DFT results

Task: estimate the r2SCAN+rVV10 result for a freestanding (110)-oriented tetragonal Hf$_{0.5}$Zr$_{0.5}$O$_{2}$ (P42/nmc) thin film with a thickness of 2 cation layers (hkl in the 3.6 × 3.6 × 5.2 Å cell setting, plane-by-plane Hf/Zr alternation, pristine surfaces, symmetry enforced) (remark: not checked against measurements; keeps its phase only while its symmetry is held; the k-mesh can miss a band edge).
Answer: two-surface average ionization energy (IE) 7.09 eV, mean electron affinity of the two faces 5.58 eV and computed bandgap (counting any surface states) 1.51 eV

Q: What does HSE06 on r2SCAN+rVV10 geometries give for a free-standing (001) film of 8 cation layers cut from polar orthorhombic (Pca21) ZrO2 (polar axis c, with 1 × (OH⁻ added on the positive face and H⁺ added on the negative face) per 27 Å² cell) (remark: not checked against measurements; sensitive to the arrangement of H; the k-mesh can miss a band edge)?
A: The IP of the P+ surface is 7.41 eV, the VBM depth below the vacuum level of the negative polar face is 7.18 eV, the EA of the positively polarized surface is 2.37 eV, the χ (P⁻ surface) is 2.14 eV and the computed bandgap (counting any surface states) is 5.05 eV.

Q: What does HSE06 on r2SCAN+rVV10 geometries give for a Pca2_1 HfO$_{2}$ (010) slab in vacuum (7 cation layers) (uncapped clean surfaces, c-axis polar) (remark: not checked against measurements; the k-mesh can miss a band edge)?
A: The ionisation energy on the higher-vacuum-level side is 8.16 eV, the surface ionization potential on the side where the vacuum level lies lower is 7.92 eV, the electron affinity (EA) at the higher-vacuum-level face is 2.76 eV, the EA (lower-vacuum-level face) is 2.52 eV and the computed bandgap (counting any surface states) is 5.40 eV.